{"formula": "Pd_4 on bare Si(100)-p(2×2) with tilted (buckled) dimers", "case": "most stable cluster geometry obtained, surface reaction not included", "xc": "rev-vdW-DF2", "remark": "the same calculation in r2SCAN+rVV10 missed its lab check; an atom lies within the surface; may include a change of the surface itself; includes the cost of raising sunken adatoms to the surface; the intact adatom is only metastable; rests on an intact structure that is metastable against reacting with the surface; the flat form isn't level", "energy to remove one atom from the cluster as an isolated adatom [eV]": 0.41}
{"formula": "2H-tungsten diselenide", "sg": "P6₃/mmc", "case": "W-site Nb next to H at an interstitial site, 2H polytype, at the measured lattice, charge 0, C2v symmetry, local vibrational mode: the 3rd highest of 4", "xc": "RPBE", "wave number within the harmonic approximation [cm⁻¹]": 737}
{"formula": "AlP", "sg": "F-43m", "case": "Si on P's site at the Al core of the 30° Shockley partial, Burgers vector 1/6⟨112⟩, line along ⟨110⟩, glide plane (111), core structure: glide set, with its core atoms paired along the line, one defect per 15.5 Å of line", "xc": "r²SCAN", "remark": "not checked against measurements; includes the potential of a charged line, which depends on the cell", "charge transition level ε(+1/-1) at the dislocation core, relative to the bulk VBM [eV]": 1.39}
{"formula": "monolayer GaSe-type AlSe on a polar monolayer of CuInP2Se6", "case": "√3×√3 on 1×1 cells, rotated by 30°, the polar layer strained to fit, the polar layer's dipole towards GaSe-type AlSe, which lies on its side with the Cu", "xc": "optB86b-vdW", "remark": "not checked against measurements", "V(top vacuum) − V(bottom vacuum) [V]": 0.317}
{"formula": "GeO₂/Ge(001)", "case": "O atom (bonded to 2 Ge at 1.72 to 1.79 Å with an angle of 136°; 4.2 Å from the defect's centre; 1.5 Å into the amorphous GeO2 from the interface) at interstitial H (charge -1; 3.9 Å into the amorphous GeO2 from the interface) in a stack", "xc": "r2SCAN ΔSCF on HSE06 geometries", "remark": "atoms' shifts narrowly missed their lab check; one small model of the interface; a bond of the stack has broken", "O 1s core-electron binding energy shift (ΔCEBE), zeroed at the interior average of the amorphous GeO₂ film without the defect [eV]": -1.05}
{"formula": "4H-SiC(0001)/Al₂O₃ interface structure", "case": "C atom (bonded to 1 F at 1.48 Å and 3 Si at 1.88 to 1.90 Å; bonded to the added F; 1.1 Å into the 4H-SiC from the interface at the C face (000-1) of 4H-SiC) at a C dangling bond (backed by three Si) with added F (charge 0; 0.4 Å into the 4H-SiC from the interface at the C face (000-1) of 4H-SiC) in a stack", "xc": "r2SCAN ΔSCF on HSE06 geometries", "remark": "atoms' shifts narrowly missed their lab check; one small model of the interface; includes a wider rearrangement of the stack", "C 1s binding energy minus its average over interior sites of the 4H-SiC without the defect [eV]": 2.40}
{"formula": "diamond(110) covered with H", "case": "neutral N atom on C's site, 1.07 nm² surface cell", "xc": "r2SCAN+rVV10", "remark": "a carrier lies partly on the slab's underside; the deep dopant isn't neutral, so it depends on that reference", "mean host–N bond length for substitutional N in the top atomic layer, minus that site's H [Å]": 1.48}
{"formula": "W (tungsten)", "sg": "Im3̄m", "case": "atomic hydrogen adsorbed on the (110) surface, surface: vicinal (5 4 1̄), unreconstructed, step direction: [11̄1], terrace width: 11.6 Å, coverage: 1 H per 8.2 Å of step, site: terrace center, W neighbors: 3 (terrace)", "xc": "GGA-PBEsol", "vertical distance above the unrelaxed terrace plane [Å]": 1.02, "nearest H–W separation [Å]": 1.92}
{"formula": "TiO₂ (titanium dioxide)", "sg": "I4₁/amd", "case": "cleavage along the (001) plane, O-terminated on both sides, anatase, cleavage through a 1.58 Å gap between atomic planes", "xc": "r²SCAN", "number of broken bonds per unit area [per nm²]": 14.0, "longitudinal modulus along the plane normal [GPa]": 210}
{"formula": "non-crystalline In-Zn oxide of metal composition In:Zn = 1:5", "case": "O atom (neighbours Zn at 1.91 Å (which has 3 O), Zn at 2.07 Å (4 O), Zn at 2.14 Å (4 O), In at 2.14 Å (5 O); 2.35 Å from the defect) at an O vacancy (charge +2; the missing O was bonded to 1 In and 3 Zn; nearest metals Zn at 1.7 Å, Zn at 1.9 Å, Zn at 2.5 Å, In at 2.7 Å and Zn at 3.3 Å), 1 eV smearing, energy calibration from the experimental ZnO peak position", "xc": "LAK with a full core hole on r2SCAN geometries", "remark": "such values missed their lab check; a learned potential made the glass; includes a lasting rearrangement of the glass", "photon energy at which the O K-edge absorption cross section first reaches 0.25 Mb [eV]": 531.74, "center of gravity of the O K-edge absorption from 528 to 548 eV [eV]": 538.28, "O K-edge XAS peak position (1st of 2 peaks) [eV]": 533.3, "O K-edge XAS peak position (peak 2 of 2) [eV]": 544.3}
{"formula": "H-doped Zn₂SnO₄ (P₄₁₂₂), 3.12% H_O, 1.5×10²¹ cm⁻³", "case": "ordered neutral dopants, site coordinated by 3 Zn + 1 Sn, undoped-host r2SCAN lattice, point symmetry 1, no SOC", "xc": "TASK on r2SCAN geometries", "remark": "the same calculation in HSE06 missed its lab check", "computed change in E_g with doping (host-like valence edge to host-like conduction edge) [eV]": 0.212}
{"formula": "reaction cyclo[C(CH₃)N(CH₃)SiHN(CH₃)]* → SiHN(C(CH₃)(NCH₃))(CH₃)* on Co(0001)", "xc": "optB88-vdW//rev-vdW-DF2", "remark": "not checked against measurements", "surface reaction energy ΔE, each adsorbate in its own cell [eV]": -0.06}
{"formula": "formation of Ir* and F* from IrF* on the Ir(111) surface with N preadsorbed at an areal density of 3.9 nm⁻²", "case": "surface cell area 1.03 nm²", "xc": "harmonic transition-state theory on optB88-vdW//rev-vdW-DF2", "remark": "the same calculation in rev-vdW-DF2 missed its lab check on clean surfaces' barriers", "log10 of the forward rate constant in s⁻¹ at 200 °C": -2.5, "log10 of the forward rate constant in s⁻¹ at 300 °C": 0.1, "log10 of the forward rate constant in s⁻¹ at 400 °C": 2.0, "log10 of the reverse rate coefficient in s⁻¹ per surface site at 300 °C, for unit coverages of the reacting species": 9.6}
{"formula": "the reaction SiCl2CH3* → CH3* + SiCl2* on Si/Ti-terminated C54-TiSi2(131) (axes a < b < c)", "xc": "RPBE//rev-vdW-DF2", "activation energy from the adsorbed reactant [eV]": 1.70}
{"formula": "ZB gallium arsenide", "case": "Ga on the As site next to H at an interstitial site, energetically preferred configuration in each charge state", "xc": "DD-r2SCAN", "remark": "the spin is unsure", "algebraically smallest eigenvalue of P_ij, the elastic dipole tensor, in the +1 charge state with E_F at the valence-band edge (positive if the crystal expands) [eV]": -0.1, "intermediate principal value of the force dipole tensor (elastic dipole, positive for dilation of the crystal) in the +1 charge state, E_F at the valence band top [eV]": 9.5, "largest eigenvalue of the defect force-dipole tensor at charge +1, with the Fermi level at the valence band edge (positive when the defect expands the lattice) [eV]": 11.0}
{"formula": "diamond (carbon)", "case": "interstitial C next to H at an interstitial site, charge state 0, Cs symmetry", "xc": "RPBE at r2SCAN's lattice", "C-H bond distance at the defect site [Å]": 1.021}